[evGW0] ZnHfN2 (Pna21): calculated band gap = 3.89 eV
[PBEsol] Ir3Sn7 (Im-3m): calculated band gap = 0.00 eV
[evGW0] Bi2In2Se5 (P3m1): calculated band gap = 1.03 eV
[HSE06] BeCdSi2As4 (I-4): calculated band gap = 1.81 eV
[G0W0 with spin-orbit coupling] Be2GeSiN4 (I-4): calculated band gap = 5.38 eV
[HSE06] Bi6ZrO12 (P1): calculated band gap = 2.57 eV
[QSGW] MgCd2Se3 (Imm2): calculated band gap = 3.13 eV
[HSE06] Ca3Ga2Hf2SiO12 (I41/acd): calculated band gap = 5.75 eV